When a Zn atom (with a share of the trapped electrons; neighbours O at 1.94, 2.01 and 2.02 Å; nearest metal Ga at 2.44 Å; 1.58 Å from the defect) at an O vacancy holding one H (charge -1; as H on metal; the missing O was bonded to 2 In and 1 Ga; nearest metals Zn at 1.6 Å, Ga at 1.7 Å, In at 2.3 Å, In at 2.5 Å and In at 3.7 Å) in amorphous In-Ga-Zn oxide (In:Ga:Zn = 1:2:1) is calculated with r2SCAN (remark: a learned potential made the glass; metals trap two of the electrons, and in HSE06 such forms are almost never as stable as charge +1), the gain of s electrons in the atom's sphere (relative to the same atom without the defect) is 0.07.
We ran r²SCAN ΔSCF on r²SCAN+rVV10 geometries on a surface Pt atom (bonded to 9 Pt, and to C of the adsorbate; 0.2 Å above the adsorbate-free surface's top heavy atom; one of 2 alike) beside reacted GaMe3 (split into CH3Ga (on Pt) and 2 × CH3 (on Pt)) on pristine platinum (111) substrate (adsorption density 0.94 nm⁻²) (remark: its lab check passed, but had no case like this; other products may be lower) and found that its core-level Pt 4f7/2 binding energy (from the Fermi level, calibrated to one measured line) is 71.53 eV, its core-level Pt 4f7/2 binding-energy shift (relative to the substrate's own line) is 0.46 eV, its initial-state part of the Pt 4f7/2 shift (relative to the substrate's own line) is 0.00 eV and its final-state (screening) part of the Pt 4f7/2 shift (relative to the substrate's own line) is 0.46 eV.
When the etch step (*NH)Si(CH3)3 + HCl(g) → *NH2 + SiCl(CH3)3(g) (HCl breaking the last Si-N back bond) on α-cristobalite SiO2(101) with 4.9 single silanols per nm² (1.63 nm² cell) is calculated with r²SCAN+rVV10 (remark: not checked against measurements; a proton is already shared or passed in the adsorbed state), the adsorption energy before reaction (negative if bound) is -0.94 eV.
When Sc on Si's site next to interstitial F in 4H-SiC (space group P63mc) (4H polytype, charge -1, spin 1/2, on the quasi-cubic site of Si, about C1 symmetry, nucleus: Si with 4 C at 1.81 to 1.88 Å, 1.81 Å from the atom with the most spin) is calculated with r²SCAN on HSE06 geometries (remark: this charge is never the stable one; the isotropic part lacks core polarization), the isotropic ²⁹Si hyperfine coupling a is 26.0 MHz and the axial ²⁹Si hyperfine coupling b (A∥ = a + 2b) is -1.84 MHz.
We ran binary-encounter-Bethe (BEB) theory on G0W0 levels//ωB97X-D3(BJ) on gaseous Sc(OMe)2 (name: dimethoxoscandium) (remark: not checked against measurements) and found that its electron-impact ionization rate coefficient (Maxwellian electrons, kT = 2 eV) is 1.5e-15 m³/s, its electron-impact ionization rate coefficient (Maxwellian electrons, kT = 3 eV) is 6.5e-15 m³/s, its electron-impact ionization rate coefficient (Maxwellian electrons, kT = 5 eV) is 2.8e-14 m³/s and its electron-impact ionization rate coefficient (Maxwellian electrons, kT = 10 eV) is 1.1e-13 m³/s.
We ran CCSD(T) with a fixed core hole on r²SCAN+rVV10 geometries on an N atom (bonded to N) of gaseous nitrous oxide (N2O) (in the isolated-molecule limit) and found that its core-level N 1s binding-energy shift (relative to N bonded to 3 H in gaseous NH3) is 3.14 eV.
When the 12 O atoms (those within 4 Å of the defect) at interstitial H (charge -1; as H on metal; nearest metals Zn at 1.7 Å, Zn at 1.9 Å, Zn at 2.5 Å, Zn at 2.8 Å and Zn at 3.1 Å) in amorphous mixed oxide of indium, gallium and zinc in the atomic proportions 2:1:3 is calculated with r2SCAN (remark: not checked against measurements; a learned potential made the glass; usually not the lowest form at this charge; includes a lasting rearrangement of the glass; without the cell's charged background, about 0.2 eV higher per unit of positive charge), the mean initial-state O 1s binding-energy shift (relative to the same atoms without the defect) is -0.11 eV.
When H_O in a-InGaO (In:Ga = 1:2) is calculated with HSE06 (remark: a learned potential made the glass; not checked against measurements; leaves out levels buried in the valence band; some of its traps are shallow in r2SCAN, and may ionise in a larger cell), the standard deviation over sites of the filled Kohn-Sham defect level (charge -1) is 0.34 eV.